DFT results

- reaction of HF with the F<sub>2</sub>Si unit of an F-terminated Si<sub>2</sub>O<sub>2</sub> ring: CCSD(T) at the basis limit activation energy 0.508 eV, energy change of the reaction -1.901 eV
- (HO)<sub>3</sub>Si-OH + HCOF (exchange): CCSD(T) at the basis limit activation energy 1.214 eV
- elimination of CO<sub>2</sub> from F<sub>2</sub>(HO)Si-OCOF: CCSD(T) at the basis limit activation energy 0.859 eV, energy change of the reaction -1.075 eV
- CO leaving (H3C)3Si-OCF: MP2 (Psi4) activation energy 0.638 eV, energy change of the reaction -2.376 eV